DFT results

Gd4Si3 in I-43d by r2SCAN+rVV10 → formation energy per atom -0.8 eV atom⁻¹
MgSnO2(OH)2 in P42/m by r2SCAN → formation energy per atom -1.8 eV atom⁻¹
MgReB4 in Pbam by r2SCAN → formation energy per atom -0.2 eV atom⁻¹
Ti2TaB6 in R-3m by r2SCAN → formation energy per atom -1.0 eV atom⁻¹
Ta5Si4 in P21/c by r2SCAN → formation energy per atom -0.5 eV atom⁻¹
Rb2HgI2Cl2 in P21/m by r2SCAN+rVV10 → formation energy per atom -1.4 eV atom⁻¹
CuTi11O24 in C222 by r2SCAN+U → formation energy per atom -3.0 eV atom⁻¹
RaCu2ThS4 in P21 by r2SCAN → formation energy per atom -1.5 eV atom⁻¹
Pt3Ge in Cmcm by r2SCAN → formation energy per atom -0.3 eV atom⁻¹
YAl3O6 in C2/c by r2SCAN → formation energy per atom -3.4 eV atom⁻¹
SiBAsO6 in P1 by r2SCAN+rVV10 → formation energy per atom -2.2 eV atom⁻¹
Ta2Pd3Te5 in Pnma by rev-vdW-DF2 → formation energy per atom -0.4 eV atom⁻¹
Sr3P2H4 in Pna21 by r2SCAN+rVV10 → formation energy per atom -0.8 eV atom⁻¹
Ag7V8O24 in P1 by r2SCAN → formation energy per atom -1.9 eV atom⁻¹
PbZr2O6 in P21/c by r2SCAN → formation energy per atom -2.8 eV atom⁻¹
NdTaO4 in P2/c by r2SCAN → formation energy per atom -3.5 eV atom⁻¹